Computed values

With r2SCAN, we obtain for ScNiSi3 in Cmmm a magnetic moment of 0.00 μB per atom. With r2SCAN, we obtain for SrPtSi(110) surface in P2_13 a surface energy of 1.10 J/m². With r2SCAN, we obtain for NiBi2 in P-3m1 a density of 10.45 g/cm³, an energy above competing phases of 37 meV/atom, a cohesive energy of 3.04 eV/atom and a states at Fermi level of 0.48 per eV per atom. With VASP (PBEsol), we obtain for silicon doped with 10^20.12 boron atoms/cm³ and 10^19.1 tin atoms/cm³ at a growth temperature of 800 °C a log10 of the holes per cm³ of 20.12, a log10 of the solubility per cm³ of 19.46 and a supersaturation of 0.203 eV.